DFT results

ZrSn2S6 [P-31m, No. 162] | DFT-LDA | lowest zone-center optical phonon frequency (negative if imaginary) -47.22 1/cm
Nb3Al8 [C2/m] | PET-OMAD-S (machine-learned potential) | lowest zone-center optical phonon frequency (negative if imaginary) 130.0 1/cm
Ti3Pt3Ge2Si [Imm2, No. 44] | MACE-MPA-0 (machine-learned potential) | lowest zone-center optical phonon frequency (negative if imaginary) 93.13 1/cm
Ta3NbC [C2/m, No. 12] | DFT (PBEsol) | lowest zone-center optical phonon frequency (negative if imaginary) 58.42 1/cm